WC gives GeMgO4Zn [Imma, orthorhombic] an excess enthalpy over a mechanical mixture of Fd-3m Mg2GeO4 and Fd-3m Zn2GeO4 of -9.320 meV per atom.
HISS gives alpha-AuTi (+0.8% [001] uniaxial strain) (remark: without LO-TO splitting) an ω_max(Γ) of 323 1/cm.
OFR2 gives TiWRuC [P-6m2] a cell volume per atom of 12.6 A^3/atom.
MACE-MPA-0 (machine-learned potential) gives aluminum antimonate [P2_1, monoclinic] (remark: without LO-TO splitting) an ω_max(Γ) of 972 1/cm.